Within transition-state theory on HSE06-D3(BJ)//r²SCAN+rVV10 with a CCSD(T) cluster correction, the reaction O-B(NMe2)2* + H2O → O-B(NMe2)(OH)* + HNMe2 (co-reactant's ligand exchange; following O-H* + B(NMe2)3 → O-B(NMe2)2* + HNMe2; the grafted B is bonded to one O of the surface) on α-cristobalite SiO2(101) with 4.9 single silanols per nm² (1.63 nm² cell) (remark: r2SCAN+rVV10 missed its lab check on barriers; a lower path may exist) is found to have a log_10 k(300 °C) for barrier crossing by the adsorbed reactant (k in s⁻¹) of 3.8 and a log_10 k(400 °C) for barrier crossing by the adsorbed reactant (k in s⁻¹) of 5.1.

Within transition-state theory on RPBE//r²SCAN+rVV10, the reaction WCl4* → WCl3* + Cl* (further dissociation; following WCl5 → WCl4* + Cl*; the grafted W is bonded to three Pt of the surface) on unpassivated Pt(111) surface (1.07 nm² simulation cell) (remark: not checked against measurements; its electronic state is in doubt) is found to have a log10[k(100 °C)/s⁻¹] of 11.7, a log10[k(200 °C)/s⁻¹] of 11.8, a log10[k(300 °C)/s⁻¹] of 12.0 and a log10[k(400 °C)/s⁻¹] of 12.1.

Within transition-state theory on HSE06-D3(BJ)//r²SCAN+rVV10, the reaction CH2* → CH* + H* (decomposition of an adsorbed fragment; the group's H moves to a surface Ge atom that is two bonds from its site) bridging the two atoms of one dimer (Ge and Ge) on otherwise adsorbate-free Si(001)(2×1) whose topmost atomic layer is Ge (computational cell spanning 2.36 nm^2) (remark: r2SCAN+rVV10 missed its lab check on barriers) is found to have a lg(k/s⁻¹) for passage through the transition state at 400 °C of -6.9, a lg(k/s⁻¹) for passage through the transition state at 600 °C of -2.2, a lg(k/s⁻¹) for passage through the transition state at 800 °C of 0.7 and a lg(k/s⁻¹) for passage through the transition state at 1000 °C of 2.7.

Within transition-state theory on HSE06-D3(BJ)//r²SCAN+rVV10 with a ωB97M-V cluster correction, the etch step (*Ge)Ge(OH)3 + H2O(g) + NH3(g) → *GeH + Ge(OH)4(g) + NH3(g) (H2O breaking the last Ge-Ge back bond, with NH3 as the proton's relay; once the site has reacted with 2 H2O) on H/Ge(100)-(2×1) with H-Ge-Ge-H dimers (lateral cell size: 1.28 nm²) (remark: r2SCAN+rVV10 missed its lab check on barriers; the products lie above the transition state) is found to have a log10 of the forward rate constant (s⁻¹) at 25 °C, starting from the adsorbed reactant of -2.0, a log10 of the forward rate constant (s⁻¹) at 250 °C, starting from the adsorbed reactant of 4.9 and a log10 of the forward rate constant (s⁻¹) at 600 °C, starting from the adsorbed reactant of 8.6.

The etch step (*N)3Si(OH) + H2O(g) + H2O(g) → (*N)2Si(OH)2 + *NH + H2O(g) (H2O breaking the Si-N back bond, with a second H2O as the proton's relay) on amorphous Si3N4 slab bearing 4.3 NH2 and 4.3 NH per square nanometer of surface (Si site with initial bond lengths Si-O 1.65 Å and Si-N 1.74, 1.75, 1.77 Å, breaking the 1.75 Å bond, 1.16 nm² cell) was studied in transition-state theory on rev-vdW-DF2//r²SCAN+rVV10 (remark: r2SCAN+rVV10 missed its lab check on barriers; a lower path may exist; its edge-sharing tetrahedra may be unusually reactive; one patch of a glass that a learned potential made; one site of one small amorphous model; the surface is metastable, as it has a lower form), where its log10 of the forward rate constant (s⁻¹) at 25 °C, starting from the adsorbed reactant equals -33.2, its log10 of the forward rate constant (s⁻¹) at 250 °C, starting from the adsorbed reactant equals -14.5 and its log10 of the forward rate constant (s⁻¹) at 600 °C, starting from the adsorbed reactant equals -4.6.

Within transition-state theory on r²SCAN+rVV10, the reaction N-H* + AlCl3 → N-AlCl2* + HCl (first ligand exchange) on Si(100)-(2×1):NH2,H (1 NH2 + 1 H per dimer, all NH2 on one side of the row) (computational cell spanning 1.18 nm^2) (remark: this method missed its lab check on barriers; the products lie above the transition state; the saddle may be that of another motion) is found to have a log_10 k(100 °C) for barrier crossing by the adsorbed reactant (k in s⁻¹) of 1.9, a log_10 k(200 °C) for barrier crossing by the adsorbed reactant (k in s⁻¹) of 4.4, a log_10 k(300 °C) for barrier crossing by the adsorbed reactant (k in s⁻¹) of 6.0 and a log_10 k(400 °C) for barrier crossing by the adsorbed reactant (k in s⁻¹) of 7.2.